At the r2SCAN level, a Zn atom (bonded to 4 O at 1.93 to 2.12 Å) in amorphous InGaZnO4 quenched at 270 K/ps (no defects, quench #1) (remark: such values missed their lab check; a learned potential made the glass) shows a ⁶⁷Zn NQCC (C_Q) of 21.2 MHz and an EFG tensor asymmetry of 0.50.

According to LAK on r2SCAN geometries, a Zn atom (bonded to 4 O; 3.28 Å from the defect) at interstitial H (charge -1; as H on metal; nearest metals In at 1.9 Å, Zn at 1.9 Å, Zn at 2.4 Å, In at 2.5 Å and Ga at 3.2 Å) in amorphous mixed oxide of indium, gallium and zinc in the atomic proportions 5:1:6 (remark: such values missed their lab check; a learned potential made the glass; usually not the lowest form at this charge) has a ⁶⁷Zn NQCC (C_Q) of 25.4 MHz.

According to HSE06 on r2SCAN geometries, a Zn atom (bonded to 4 O; 3.99 Å from the defect) at interstitial H (charge +1; as a hydroxyl; nearest metals Ga at 2.5 Å, Zn at 2.5 Å, In at 3.0 Å, Ga at 3.4 Å and In at 3.4 Å) in amorphous mixed oxide of indium, gallium and zinc in the atomic proportions 1:4:1 (remark: such values missed their lab check; a learned potential made the glass; the sign means little, as η is near 1) has a ⁶⁷Zn NQCC (C_Q) of -33.9 MHz.

According to HSE06 on r2SCAN geometries, a Zn atom (bonded to 4 O at 1.89 to 2.32 Å) in amorphous In-Ga-Zn oxide (In:Ga:Zn = 1:1:4) (defect-free, quenched sample 4) (remark: such values missed their lab check; a learned potential made the glass) has a ⁶⁷Zn NQCC (C_Q) of 37.8 MHz.

According to LAK on r2SCAN geometries, a Zn atom (bonded to 4 O; 3.89 Å from the defect) at an O vacancy (charge 0; the missing O was bonded to 2 In and 1 Ga; nearest metals Ga at 1.6 Å, In at 1.9 Å, In at 2.6 Å, Zn at 2.7 Å and Zn at 2.9 Å) in amorphous mixed oxide of indium, gallium and zinc in the atomic proportions 2:1:1 (remark: such values missed their lab check; a learned potential made the glass) has a ⁶⁷Zn NQCC (C_Q) of -25.0 MHz.

At the LAK on r2SCAN geometries level, a Zn atom (bonded to 5 O; 2.34 Å from the defect) at interstitial H (charge -1; as a hydroxyl; nearest metals Zn at 2.3 Å, Zn at 2.3 Å, Zn at 2.6 Å, Zn at 2.7 Å and Zn at 2.9 Å) in amorphous indium zinc oxide with an atomic In:Zn ratio of 1:5 (remark: such values missed their lab check; a learned potential made the glass; it may ionize in a larger cell; metals trap two of the electrons, and in HSE06 such forms are almost never as stable as charge +1) shows a ⁶⁷Zn NQCC (C_Q) of 19.6 MHz.

At the LAK on r2SCAN geometries level, a Zn atom (bonded to 4 O; 3.47 Å from the defect) at an O vacancy (charge +2; the missing O was bonded to 1 Ga and 2 Zn; nearest metals Zn at 2.4 Å, Zn at 2.5 Å, Ga at 2.7 Å, In at 2.9 Å and Ga at 3.4 Å) in amorphous In-Ga-Zn oxide (In:Ga:Zn = 5:1:3) (remark: such values missed their lab check; a learned potential made the glass) shows a ⁶⁷Zn NQCC (C_Q) of 33.3 MHz.

According to r2SCAN, a Zn atom (bonded to 4 O; 2.89 Å from the defect) at an O vacancy holding one H (charge -1; as H on metal; the missing O was bonded to 1 In, 1 Ga and 2 Zn; nearest metals In at 1.4 Å, In at 2.1 Å, In at 2.1 Å, Zn at 3.0 Å and Ga at 3.4 Å) in amorphous mixed oxide of indium, gallium and zinc in the atomic proportions 4:2:3 (remark: such values missed their lab check; a learned potential made the glass; metals trap two of the electrons, and in HSE06 such forms are almost never as stable as charge +1) has a ⁶⁷Zn NQCC (C_Q) of 36.9 MHz and an EFG tensor asymmetry of 0.35.

At the LAK on r2SCAN geometries level, a Zn atom (neighbours O at 1.94, 1.98 and 2.01 Å; H at 1.70 Å; nearest metal Ga at 2.81 Å; 1.7 Å from the defect) at an O vacancy holding two H (charge 0; as two H on metals; the missing O was bonded to 2 Ga and 1 Zn; nearest metals Ga at 1.8 Å, Zn at 1.9 Å, Ga at 2.2 Å, Zn at 3.2 Å and Ga at 3.2 Å) in amorphous gallium zinc oxide with an atomic Ga:Zn ratio of 1:1 (remark: such values missed their lab check; a learned potential made the glass) shows a ⁶⁷Zn NQCC (C_Q) of 16.9 MHz and an EFG tensor asymmetry of 0.49.

At the LAK on r2SCAN geometries level, a Zn atom (bonded to 4 O; 2.56 Å from the defect) at an O vacancy holding two H (charge +2; as one H on metal and a hydroxyl; the missing O was bonded to 1 In and 3 Zn; nearest metals In at 2.0 Å, Zn at 2.1 Å, Zn at 2.3 Å, Zn at 2.8 Å and Zn at 3.1 Å) in amorphous In-Ga-Zn oxide (In:Ga:Zn = 3:1:1) (remark: such values missed their lab check; a learned potential made the glass) shows a ⁶⁷Zn NQCC (C_Q) of 8.5 MHz.

According to r2SCAN, a Zn atom (bonded to 4 O at 1.86 to 2.15 Å) in amorphous mixed oxide of indium, gallium and zinc in the atomic proportions 2:2:1 (no defects, quench #8) (remark: such values missed their lab check; a learned potential made the glass) has a ⁶⁷Zn NQCC (C_Q) of 30.9 MHz and an EFG tensor asymmetry of 0.72.

According to HSE06 on r2SCAN geometries, a Zn atom (bonded to 5 O at 1.90 to 2.48 Å) in amorphous mixed oxide of indium, gallium and zinc in the atomic proportions 1:3:6 (no defects, quench #1) (remark: such values missed their lab check; a learned potential made the glass; the sign means little, as η is near 1) has a ⁶⁷Zn NQCC (C_Q) of -14.6 MHz.

At the r2SCAN level, a Zn atom (bonded to 4 O; 3.18 Å from the defect) at interstitial H (charge -1; as H on metal; nearest metals Zn at 1.7 Å, In at 1.9 Å, Ga at 2.4 Å, Zn at 3.2 Å and In at 3.3 Å) in amorphous mixed oxide of indium, gallium and zinc in the atomic proportions 3:1:2 (remark: such values missed their lab check; a learned potential made the glass; usually not the lowest form at this charge) shows a ⁶⁷Zn NQCC (C_Q) of 24.7 MHz and an EFG tensor asymmetry of 0.51.

At the r2SCAN with semicore states level, a Zn atom (bonded to 4 O at 1.89 to 2.05 Å) in amorphous indium zinc oxide with an atomic In:Zn ratio of 1:1 (no defects, quench #4) (remark: such values missed their lab check; a learned potential made the glass) shows a ⁶⁷Zn NQCC (C_Q) of 28.2 MHz.

According to LAK on r2SCAN geometries, a Zn atom (bonded to 3 O; to 4 O without the defect; 1.92 Å from the defect) at an O vacancy (charge 0; the missing O was bonded to 4 Zn; nearest metals Zn at 1.4 Å, Zn at 1.9 Å, Zn at 1.9 Å, Ga at 3.3 Å and Zn at 3.5 Å) in amorphous gallium zinc oxide with an atomic Ga:Zn ratio of 1:5 (remark: such values missed their lab check; a learned potential made the glass) has a ⁶⁷Zn NQCC (C_Q) of 9.7 MHz.

At the LAK on r2SCAN geometries level, a Zn atom (bonded to 4 O; 3.94 Å from the defect) at interstitial H (charge -1; as a hydroxyl; nearest metals In at 2.5 Å, In at 2.6 Å, In at 2.8 Å, Zn at 2.8 Å and Ga at 3.0 Å) in amorphous In-Ga-Zn oxide (In:Ga:Zn = 1:1:2) (remark: such values missed their lab check; a learned potential made the glass; metals trap two of the electrons, and in HSE06 such forms are almost never as stable as charge +1; includes a lasting rearrangement of the glass) shows a ⁶⁷Zn NQCC (C_Q) of 28.3 MHz.

At the HSE06 on r2SCAN geometries level, a Zn atom (bonded to 4 O; 2.38 Å from the defect) at interstitial H (charge -1; as a hydroxyl; nearest metals Zn at 2.2 Å, Zn at 2.4 Å, Zn at 2.4 Å, Zn at 2.4 Å and Zn at 2.4 Å) in amorphous indium zinc oxide with an atomic In:Zn ratio of 1:3 (remark: such values missed their lab check; a learned potential made the glass; it may ionize in a larger cell; metals trap two of the electrons, and in HSE06 such forms are almost never as stable as charge +1) shows a ⁶⁷Zn NQCC (C_Q) of -19.3 MHz.